Computed values

LiYS<sub>2</sub>O<sub>8</sub> (I-4, tetragonal) / DFT-HSE06 / calculated minimum direct energy gap 7.25 eV
ordered AlTe<sub>0.5</sub>Se<sub>0.5</sub> (P-6m2, hexagonal) / r2SCAN+rVV10 / bulk elastic modulus 28 GPa
Al<sub>4</sub>Ag<sub>4</sub>Sr<sub>3</sub> (Immm, orthorhombic) / DFT-r2SCAN / ρ 4.83 g/cm³ / energy relative to competing phases 50 meV/atom / cohesive energy per atom 3.09 eV per atom / D(E<sub>F</sub>) 0.54 per eV per atom
Ga<sub>4</sub>HgP<sub>4</sub>Se (R3m, rhombohedral) / HSE06+D3 / calculated band gap 1.9 eV